First-principles data

crystal  symmetry  method  volume [Å³ per atom]
Zn3Cs2GeP4  C222, no. 21  r2SCAN+rVV10  23.8